According to PET-MAD, by classical dynamics at 300 K, Y$_{3}$ScO$_{6}$ in R-3 (temperature: 2400) has a linear thermal expansion at 300 K in dynamics under a universal potential of 9.1 10⁻⁶/K. At the PET-MAD, by classical dynamics at 300 K level, SrTa$_{4}$O$_{11}$ in Cmmm (temperature: 1200) shows a linear thermal expansion at 300 K in dynamics under a universal potential of 3.5 10⁻⁶/K. According to PET-MAD, by classical dynamics at 300 K, MoOs$_{5}$Si$_{4}$ in P4/mmm (temperature: 1200) has a linear thermal expansion at 300 K in dynamics under a universal potential of 8.6 10⁻⁶/K. At the PET-MAD, by classical dynamics at 300 K level, Hf2Zr3N6 in C2/m (temperature: 2400) shows a linear thermal expansion at 300 K in dynamics under a universal potential of 8.4 10⁻⁶/K. According to PET-OMat, by classical dynamics at 300 K, uranium rhodium germanide in P-62m (temperature: 1200) has a linear thermal expansion at 300 K in dynamics under a universal potential of 13.1 10⁻⁶/K.